| Formula | Space group | Method | Remark | Result |
|---|---|---|---|---|
| Sc6SeO12 | R-3, No. 148 | r2SCAN | - | E_form -3.20 eV per atom |
| I-42d ZnSiAs2(100) on top of Cmc21 Ca3Ti2O7(100), fit 2 | - | r2SCAN+rVV10 | - | W_sep 0.466 J/m2; minimum atom–atom distance between film and substrate 1.85 Å; interface dipole 2.25 eV |
| F-43m GaP(100) on top of P42/nmc ZrO2(001), fit 2 | - | r2SCAN+rVV10 | - | W_sep 0.561 J/m2; minimum atom–atom distance between film and substrate 1.94 Å; interface dipole 0.583 eV |
| P21/c Ba2TiO4(001) on top of Pbca ZnSb(001) | - | r2SCAN+rVV10 | - | W_sep 0.634 J/m2; minimum atom–atom distance between film and substrate 1.94 Å; interface dipole -1.78 eV |
| Ti2AlC/GaAs(001) metal-semiconductor junction | - | r2SCAN with HSE06 band edges | this method failed a lab check: a barrier's change between two contacts on one III–V crystal; this method failed a lab check: a barrier's change between two nitrides or other such compounds on Si or Ge | Schottky barrier Φ_n 0.424 eV; Schottky barrier Φ_p 0.802 eV |
| ZnxMg1−xS (x = 0.25)/Ge heterojunction, (110) orientation, at the in-plane lattice constant of Ge | - | HSE06 + spin-orbit coupling | this method failed a lab check: barrier for electrons | conduction band step from Zn0.25Mg0.75S to Ge -0.292 eV |
| Cd0.25Mg0.75Se0.6875Te0.3125/In0.1875Al0.8125As0.375Sb0.625 heterojunction, (110) orientation, at the in-plane lattice constant of GaSb | - | HSE06 + spin-orbit coupling | this method failed a lab check: barrier for electrons | conduction band step from Cd0.25Mg0.75Se0.6875Te0.3125 to In0.1875Al0.8125As0.375Sb0.625 0.367 eV |
| P63/mmc YCuO2(11-20) on P4/nmm PrOBr(001) | - | r2SCAN+rVV10 with HSE06 band edges | 4f levels left out | valence band step from PrOBr to YCuO2 3.04 eV; conduction band step from PrOBr to YCuO2 1.59 eV |